Computed values

crystal  system  method  remark  result
gas-phase reaction Ti(N(CH3)2)4 + Si(NH2)4 → Ti(NHSi(NH2)3)(N(CH3)2)3 + HN(CH3)2  second reactant: a molecular model of an amino group; surface modeled: silicon nitride  ωB97M-V//ωB97X-D3(BJ)  not checked against measurements; another of the model's groups binds in the highest saddle, which may lie too low  singlet TS enthalpy relative to isolated reactants (T = 298 K) 32.4 kJ mol⁻¹
gas-phase reaction SbH3 + HF → SbH2F + H2  -  ωB97M(2)//PBE0-D3(BJ)  not checked against measurements; the barrier from the reactants' complex may be much higher  one-step activation enthalpy at 298 K relative to the separated reactants 150.5 kJ mol⁻¹
exchange reaction ScCl$_3$(g) + SiH$_2$I$_2$(g) → ScCl$_2$I(g) + SiH$_2$ClI(g)  -  r²SCAN-D4//ωB97X-D3(BJ)  not checked against measurements  singlet TS enthalpy relative to isolated reactants (T = 298 K) 7.9 kJ mol⁻¹
gas-phase reaction ZrCp2Me2 + H2O → ZrCpMe2(OH) + CpH  -  PBE0-D3(BJ)  not checked against measurements; the barrier from the reactants' complex may be much higher  one-step activation enthalpy at 298 K relative to the separated reactants 91.1 kJ mol⁻¹; ΔS‡ (298 K, 1 bar), one step, relative to separated reactants -141 J/(mol K)
gas-phase reaction AlMe2(NHiPr) → AlMe2(NH2) + propene  -  r²SCAN-D4//PBE0-D3(BJ)  not checked against measurements  one-step enthalpy of the transition state relative to the reactants at 298 K 289.5 kJ mol⁻¹
gas-phase reaction TiCl3(NEt2) → TiHCl3 + EtN=CHMe  -  CCSD(T)//PBE0-D3(BJ)  not checked against measurements; the saddle lies below the separated products  one-step enthalpy of the transition state relative to the reactants at 298 K 198.5 kJ mol⁻¹
the gas-phase abstraction Ru(C2H5)Cp(CO)2 + H → Ru(CH3CH)Cp(CO)2 + H2  -  PBE0-D3(BJ)//ωB97X-D3(BJ)  the same calculation in ωB97M-V missed its lab check on activation energies  enthalpic barrier at 298 K from infinitely separated reactants along the doublet reaction path 1.1 kJ mol⁻¹
gas-phase oxidative addition Ru(cymene) + H2O → RuH(cymene)(OH)  cymene: p-cymene  r²SCAN-D4//ωB97X-D3(BJ) (ωB97X-V for some structures)  the same calculation in ωB97M-V missed its lab check on activation energies  singlet TS enthalpy relative to isolated reactants (T = 298 K) -12.0 kJ mol⁻¹
gas-phase reaction Pb(NMe2)2 → PbH(NMe2) + MeN=CH2  -  ωB97M(2)//PBE0-D3(BJ)  not checked against measurements  one-step enthalpy of the transition state relative to the reactants at 298 K 131.6 kJ mol⁻¹
gas-phase reaction SiCl(CH3)3 → Si(CH2)(CH3)2 + HCl  -  r²SCAN-D4//PBE0-D3(BJ)  the same calculation in ωB97M-V missed its lab check on main-group barriers; the saddle lies below the separated products  Eyring activation enthalpy at 298 K (single step) 291.9 kJ mol⁻¹
the gas-phase protolysis GeCl4 + CH3OH → GeCl3OCH3 + HCl  -  r²SCAN-D4//ωB97X-D3(BJ)  the same calculation in ωB97M-V missed its lab check on activation energies  singlet TS enthalpy relative to isolated reactants (T = 298 K) 54.3 kJ mol⁻¹
the gas-phase reaction Al(CH3)2I → Al(CH2)I + CH4  -  PBE0-D3(BJ)  the same calculation in ωB97M-V missed its lab check on main-group barriers  Eyring activation enthalpy at 298 K (single step) 321.7 kJ mol⁻¹; activation entropy at 298 K and 1 bar (one step) -7 J/(mol K)
gas-phase reaction SiMe3(OMe) + H2O → SiMe3(OH) + MeOH  -  ωB97M-V//PBE0-D3(BJ)  not checked against measurements; the barrier from the reactants' complex may be much higher  one-step activation enthalpy at 298 K relative to the separated reactants 120.3 kJ mol⁻¹; ΔG^‡ at 298 K, 1 bar for one step, referenced to isolated reactants 168 kJ mol⁻¹; ΔG^‡ at 500 K, 1 bar for one step, referenced to isolated reactants 201 kJ mol⁻¹; ΔG^‡ at 700 K, 1 bar for one step, referenced to isolated reactants 234 kJ mol⁻¹
InF$_3$ + Si$_2$H$_6$ → In(SiH$_3$)F$_2$ + SiH$_3$F (silylation, gas phase)  -  PBE0-D3(BJ)//ωB97X-D3(BJ)  not checked against measurements  singlet TS enthalpy relative to isolated reactants (T = 298 K) 4.4 kJ mol⁻¹
the gas-phase reaction HfCl4 + Si(NH2)4 → Hf(NHSi(NH2)3)Cl3 + HCl  second reactant: a molecular model of an amino group; surface modeled: silicon nitride  r²SCAN-D4//ωB97X-D3(BJ)  not checked against measurements; the saddle lies below the separated products; another of the model's groups binds in the highest saddle, which may lie too low  singlet TS enthalpy relative to isolated reactants (T = 298 K) -16.1 kJ mol⁻¹
gas-phase reaction Al(C2H5)2(dmap) → Al(CH3N(CH3)CHCH(CH3)O)(C2H5) + C2H6  dmap: 1-dimethylamino-2-propoxide  rev-vdW-DF2//PBE0-D3(BJ)  the same calculation in ωB97M-V missed its lab check on main-group barriers  Eyring activation enthalpy at 298 K (single step) 224.0 kJ mol⁻¹
gas-phase reaction Si(NMe2)3(NEt2) → Si(NHEt)(NMe2)3 + C2H4  -  ωB97M-V//PBE0-D3(BJ)  not checked against measurements  one-step enthalpy of the transition state relative to the reactants at 298 K 283.3 kJ mol⁻¹; single-step Gibbs free energy barrier at 298 K and 1 bar 286 kJ mol⁻¹; single-step Gibbs free energy barrier at 500 K and 1 bar 287 kJ mol⁻¹; single-step Gibbs free energy barrier at 700 K and 1 bar 288 kJ mol⁻¹
gas-phase reaction cyclo[CH(SiH3)CHCHCHCH] → cyclo[C(SiH2)CHCHCHCH] + H2  -  RPBE//PBE0-D3(BJ)  the same calculation in ωB97M-V missed its lab check on main-group barriers  Eyring activation enthalpy at 298 K (single step) 270.6 kJ mol⁻¹
gas-phase reaction InMe2Cl + NH3 → InMeCl(NH2) + CH4  -  ωB97M(2)//PBE0-D3(BJ)  not checked against measurements; the barrier from the reactants' complex may be much higher  one-step activation enthalpy at 298 K relative to the separated reactants 87.1 kJ mol⁻¹
the gas-phase protolysis MoO2Br2 + (CH3)2NNH2 → MoO2(CH3N(CH3)NH)Br + HBr  -  PW6B95-D3(BJ)//ωB97X-D3(BJ)  the same calculation in ωB97M-V missed its lab check on activation energies  singlet TS enthalpy relative to isolated reactants (T = 298 K) 10.2 kJ mol⁻¹
gas-phase protolysis MoO2Br2 + CH3CH(CH3)OH → MoO2(CH3CH(CH3)O)Br + HBr  -  r²SCAN-D4//ωB97X-D3(BJ)  the same calculation in ωB97M-V missed its lab check on activation energies  singlet TS enthalpy relative to isolated reactants (T = 298 K) 11.1 kJ mol⁻¹
gas-phase reaction Ni(Me-amd)2 + H2O → Ni(OH)(Me-amd) + HMe-amd  Me-amd: N,N'-dimethylacetamidinato  CCSD(T)//PBE0-D3(BJ)  not checked against measurements; the saddle lies below the separated products; the products need a change of spin; the barrier from the reactants' complex may be much higher  one-step activation enthalpy at 298 K relative to the separated reactants 42.3 kJ mol⁻¹
the gas-phase silylation Ta(CH3)3Cl2 + SiH4 → Ta(SiH3)(CH3)2Cl2 + CH4  -  r²SCAN-D4//ωB97X-D3(BJ)  not checked against measurements  singlet TS enthalpy relative to isolated reactants (T = 298 K) 111.9 kJ mol⁻¹
gas-phase protolysis Ir(acac)(CO)2 + HCOOH → Ir(HCOO)(CO)2 + Hacac  Hacac: acetylacetone (enol), acac: acetylacetonate  r²SCAN-D4//ωB97X-D3(BJ)  the same calculation in ωB97M-V missed its lab check on activation energies; the saddle lies below the separated products; a lower saddle may exist  singlet TS enthalpy relative to isolated reactants (T = 298 K) 19.1 kJ mol⁻¹